hybrid DFT (HSE06) gives RbLu3Au2O6 (space group R-3m, no. 166) a formation energy of -2.4 eV/atom.

DFT (r2SCAN) gives VMo2N3 (space group P-6m2) a formation energy of -0.8 eV/atom.

r2SCAN+rVV10 predicts that In2SnTeBr2 (space group Cmmm) has a formation energy of -0.6 eV/atom.

DFT (PBE) gives MgTa2Rh4Ir4 (space group P4/mmm, no. 123) a formation energy of -0.4 eV/atom.

r2SCAN+rVV10 predicts that Cu2CdSnTe4 (space group Pmn21) has a formation energy of -0.2 eV/atom.

DFT (r2SCAN) predicts that BaIn2As2 (space group P63/mmc, no. 194) has a formation energy of -0.8 eV/atom.

r2SCAN+U gives LiFe2F6 (space group P3, no. 143) a formation energy of -2.7 eV/atom.

DFT (r2SCAN) gives RbCu2F5 (space group Pmc21, no. 26) a formation energy of -2.1 eV/atom.